Simulation summary

TaW$_2$B$_4$ [Immm, #71], sheared by +3.38% between the [100] and [010] axes by r2SCAN meta-GGA => N(E) within ~0.2 eV of E$_F$ 0.295 states/eV per atom, ΔE vs. the undeformed cell 9.228 meV/atom, shearing stress 8.893 GPa
NiRhPdGa [F$\bar{4}$3m, #216], ε$_{biax}$ = -1% in the (001) plane by PBEsol+DMFT => theoretical band-gap energy 0.0 eV